Q: What does DD-PBE0 on HSE06 geometries give for B on C's site next to Mg on C's site in C [Fd-3m] (charge +1, spin 1, about C3v symmetry, nucleus: C with 4 C at 1.53 to 1.54 Å, 2.35 Å from the atom with the most spin, mean of 6 alike)?
A: The isotropic ¹³C hyperfine coupling a is 11.0 MHz, the axial ¹³C hyperfine coupling b (A∥ = a + 2b) is 2.53 MHz and the net spin on the atom (in its Voronoi cell) is 0.036 electrons.

Q: What does DD-PBE0 on HSE06 geometries give for the Ga–Cl complex (Ga(Si)–Cl(C)) in 4H-SiC (4H polytype, charge +1, spin 1/2, on the hexagonal site of C and the hexagonal site of Si, about Cs symmetry, nucleus: C with 4 Si at 1.88 to 1.90 Å, 4.39 Å from the atom with the most spin)?
A: The isotropic ¹³C hyperfine coupling a is 19.1 MHz, the axial ¹³C hyperfine coupling b (A∥ = a + 2b) is 1.73 MHz and the net spin on the atom (in its Voronoi cell) is 0.016 electrons.